{"formula": "single Co adatom on the Al(111) surface whose outermost layer is one-quarter Sn", "xc": "r2SCAN+rVV10", "remark": "the adatom is metastable, as it's lower once it enters or rearranges the surface; functionals disagree on its spin; the added element's arrangement is assumed", "energy change for site exchange with a surface atom [eV]": -1.400}
{"formula": "one Au adatom on the Cu(100) surface biaxially compressed by 1.5%", "xc": "r2SCAN+rVV10", "energy change for site exchange with a surface atom [eV]": 0.275}